First-principles data

We ran PBEsol on Nb12InSn3 (Pmmm, #47) and found that its atomic volume is 18.2 Å^3/atom.